Within r2SCAN, Ga4C3 (R-3m) (-1.6% biaxial strain in the (0001) plane) is found to have a strain energy of 8.653 meV/atom and an avg. in-plane stress (+ = tension) of -7.255 GPa.